DFT results

rev-vdW-DF2 gives AlH<sub>2</sub>(N(CH<sub>3</sub>)<sub>2</sub>) on the Al/Ni termination of NiAl(110) (remark: this method missed its lab check) an adsorption energy E<sub>ads</sub> (negative = bound) of -2.39 eV and an energy of formation from Al(s), CH<sub>4</sub>(g), NH<sub>3</sub>(g) and H<sub>2</sub>(g) of -0.02 eV.

r2SCAN+rVV10//rev-vdW-DF2 predicts that CH<sub>3</sub>Br/C54-TiSi<sub>2</sub>(111) (Si-terminated) (remark: the same calculation in rev-vdW-DF2 missed its lab check) has an adsorption energy E<sub>ads</sub> (negative = bound) of -0.43 eV and a ΔE<sub>form</sub> with CH<sub>4</sub>, HBr and H<sub>2</sub> gases as the energy reference of 0.42 eV.

rev-vdW-DF2 predicts that SiI<sub>2</sub> adsorbed on Ru/Si-terminated CsCl-type RuSi(110) (remark: this method missed its lab check; some starts fell apart, so it may be short-lived) has an adsorption energy E<sub>ads</sub> (negative = bound) of -2.73 eV and a ΔE<sub>form</sub> with HI, SiH<sub>4</sub> and H<sub>2</sub> gases as the energy reference of -2.82 eV.

r2SCAN+rVV10 gives adsorbed GeH<sub>2</sub> on hydroxylated alpha-Al<sub>2</sub>O<sub>3</sub>(0001), 15.3 bridging OH/nm² (undissociated, 0.73 molecules/nm²) (remark: not checked against measurements) an adsorption energy (negative if bound) of -1.65 eV.

r2SCAN+rVV10 predicts that 3-hexyne adsorbed on amorphous SiO2 with 4.1 OH per nm² (undissociated, 0.69 molecules/nm²) (remark: this method missed its lab check; one small patch, and a learned potential made the glass; the surface is metastable, as it has a lower form) has an adsorption energy (negative if bound) of -0.88 eV.

rev-vdW-DF2 predicts that WO<sub>2</sub>F<sub>2</sub>(ads) on W(110) (remark: this method missed its lab check) has an adsorption energy E<sub>ads</sub> (negative = bound) of -3.74 eV and an energy of formation from W(s), HF(g), H<sub>2</sub>O(g) and H<sub>2</sub>(g) of -4.51 eV.

HSE06-D3//r2SCAN+rVV10 predicts that InCl<sub>3</sub> adsorbed at a hydroxylated wurtzite ZnO(0001) surface bearing 5.6 OH in bridging sites per nm² (undissociated, 0.92 molecules/nm²) (remark: not checked against measurements; the slab has an unscreened polarization field; counts from the monomer, though the vapour can be largely dimers; a bond of the surface opens) has an adsorption energy (negative if bound) of -3.85 eV.

r2SCAN+rVV10 predicts that aniline adsorbed on hydroxylated monoclinic HfO2(-111), with 2.3 terminal OH, 2.3 bridging OH and 2.3 H2O per nm² (undissociated, 0.76 molecules/nm²) (remark: not checked against measurements) has an adsorption energy (negative if bound) of -1.34 eV.

RPBE//rev-vdW-DF2 gives SiH<sub>2</sub>Cl<sub>2</sub>(ads) on Rh(211) (remark: the same calculation in rev-vdW-DF2 missed its lab check) an adsorption energy E<sub>ads</sub> (negative = bound) of 0.12 eV and a ΔE<sub>form</sub> with HCl, SiH<sub>4</sub> and H<sub>2</sub> gases as the energy reference of -1.30 eV.

rev-vdW-DF2 predicts that nitrogen atom bound to the bare ruthenium(0001) surface (θ = 0.99 nm⁻²) (remark: the same calculation in r2SCAN+rVV10 missed its lab check) has an adsorption energy (negative if bound) of -6.38 eV and an adsorption energy using one-half the total energy of free N<sub>2</sub> as the zero of -1.22 eV.

HSE06-D3//r2SCAN+rVV10 predicts that N<sub>2</sub> adsorbed on OH-terminated 4H-SiC(0001), with one OH on each top Si atom (undissociated, 1.02 molecules/nm²) (remark: not checked against measurements; an idealized termination) has an adsorption energy (negative if bound) of -0.11 eV.

r2SCAN+rVV10//rev-vdW-DF2 gives SiH<sub>3</sub>Cl on Ni/Si-terminated NiSi(111) with preadsorbed Cp (1.9 nm⁻²) (supercell area of 1.54 nm²) (remark: the same calculation in rev-vdW-DF2 missed its lab check on clean surfaces; an adsorbed state may be short-lived) an adsorption energy E<sub>ads</sub> (negative = bound) of -0.45 eV.

rev-vdW-DF2//r2SCAN+rVV10 gives SiMe3(NHSiMe3) adsorbed on bare amorphous InGaZnO4 (undissociated, 0.86 molecules/nm²) (remark: not checked against measurements; one small patch, and a learned potential made the glass; a bond of the surface opens) an adsorption energy (negative if bound) of -1.89 eV.

HSE06-D3//r2SCAN+rVV10 predicts that adsorbed Mo(CO)6 on a bare monoclinic WO3 (001) surface (associative (non-dissociative) adsorption at 0.92 nm⁻²) (remark: not checked against measurements) has an adsorption energy (negative if bound) of -0.94 eV.

optB88-vdW//rev-vdW-DF2 gives BH<sub>3</sub>(ads) on F-precovered Mo(110) with an F areal density of 10.7 × 10^14 cm⁻² (supercell area of 1.12 nm²) (remark: the same calculation in rev-vdW-DF2 missed its lab check on clean surfaces; the layer rearranges into a higher form than its reference, and a lower one may exist; the layer has a lower arrangement that the search missed) an adsorption energy E<sub>ads</sub> (negative = bound) of -2.34 eV and an adsorption energy relative to that on the clean surface (positive = destabilized) of 0.47 eV.

rev-vdW-DF2 predicts that MgCp2 adsorbed on bare cubic TaN(100), distorted (undissociated, 0.65 molecules/nm²) (remark: the same calculation in r2SCAN+rVV10 missed its lab check; partly dissociated, with a bond stretched by over 18%; the thin slab distorts; the surface is metastable, as it has a lower form) has an adsorption energy (negative if bound) of -1.27 eV.

r2SCAN+rVV10 predicts that SiMe4 adsorbed on Si(111), with one H on each top Si atom (coverage 0.87 per nm², intact) (remark: not checked against measurements) has an adsorption energy (negative if bound) of -0.26 eV.

rev-vdW-DF2//r2SCAN+rVV10 gives SiH2Cl2 adsorbed on fluorinated β-Ga2O3(010), with 2.9 terminal F and 8.7 bridging F per nm² (coverage 0.73 per nm², intact) (remark: not checked against measurements; the surface is metastable, as it has a lower form; at best metastable, as a reacted form is lower in r2SCAN+rVV10) an adsorption energy (negative if bound) of -0.64 eV.

ωB97M-V//r2SCAN+rVV10 gives TiCl<sub>4</sub> on the AlN(0001) surface with 3/4 ML OH and 1/4 ML H<sub>2</sub>O on the top Al atoms (undissociated, 1.00 molecules/nm²) (remark: not checked against measurements; the slab has an unscreened polarization field; the surface is metastable, as it has a lower form; a bond of the surface opens) an adsorption energy (negative if bound) of -0.47 eV.

optB88-vdW//rev-vdW-DF2 gives SiCl<sub>4</sub> on the Si-terminated (10-12) surface of NbSi<sub>2</sub> (remark: the same calculation in rev-vdW-DF2 missed its lab check) an adsorption energy E<sub>ads</sub> (negative = bound) of -0.52 eV and a ΔE<sub>form</sub> with HCl, SiH<sub>4</sub> and H<sub>2</sub> gases as the energy reference of -3.77 eV.

HSE06-D3//r2SCAN+rVV10 gives TiCl<sub>4</sub> on OH/H-terminated GaAs(110), one OH per top Ga and one H per top As (undissociated, 0.74 molecules/nm²) (remark: not checked against measurements; the surface is metastable, as it has a lower form; at best metastable, as a reacted form is lower in r2SCAN+rVV10) an adsorption energy (negative if bound) of -1.29 eV.

r2SCAN+rVV10//rev-vdW-DF2 gives AlBr2I adsorbed on Al/Sc-terminated Al3Sc(111) (remark: the same calculation in rev-vdW-DF2 missed its lab check; some starts fell apart, so it may be short-lived) an adsorption energy E<sub>ads</sub> (negative = bound) of -2.32 eV and an energy of formation from Al(s), HBr(g), HI(g) and H<sub>2</sub>(g) of -5.34 eV.

rev-vdW-DF2 predicts that AlH2(dmap) adsorbed on Al-terminated θ-CuAl2(001) (dmap: 1-dimethylamino-2-propoxide) (remark: this method missed its lab check) has an adsorption energy E<sub>ads</sub> (negative = bound) of -2.26 eV and a formation energy E<sub>f</sub> with respect to solid aluminum and gaseous CH<sub>4</sub>, H<sub>2</sub>O, NH<sub>3</sub> and H<sub>2</sub> of 1.47 eV.

RPBE//rev-vdW-DF2 gives SiCl<sub>4</sub>/CoSi(100) with mixed Co/Si termination (remark: the same calculation in rev-vdW-DF2 missed its lab check) an adsorption energy E<sub>ads</sub> (negative = bound) of 0.26 eV and a ΔE<sub>form</sub> with HCl, SiH<sub>4</sub> and H<sub>2</sub> gases as the energy reference of -2.49 eV.